Computed values

## S segregated at the Σ5 (310)[001] symmetric tilt grain boundary in fcc Au, one solute per 0.54 nm² of GB, occupying the Au site that is most compressed
DFT (r2SCAN) results
remark: this method missed its lab check
segregation energy ΔE_seg from a bulk Au substitutional site (negative if bound): -0.34 eV